Calculated properties

| crystal | space group | system | method | remark | result |
|---|---|---|---|---|---|
| Ca<sub>3</sub>Er<sub>4</sub>Rh<sub>2</sub>Po<sub>2</sub> | Imm2 | element: F | r2SCAN meta-GGA | 4f levels left out | mean binding energy of fluorine atoms in the host's interstices 6.15 eV; ΔV/V<sub>0</sub> on F insertion 1.0 %; moles of F atoms taken up per mole of host formula units 1; energy of the F-filled structure relative to competing phases 194 meV atom⁻¹; average binding energy of inserted F 6.15 eV |
| BaEr6Ir2Po2 | Imm2 | element: F | r2SCAN meta-GGA | 4f levels left out | mean binding energy of fluorine atoms in the host's interstices 6.05 eV; ΔV/V<sub>0</sub> on F insertion 3.6 %; energy of the F-filled structure relative to competing phases 121 meV atom⁻¹; average binding energy of inserted F 6.05 eV; abs(ΔV) per F atom added 5.6 Å³ |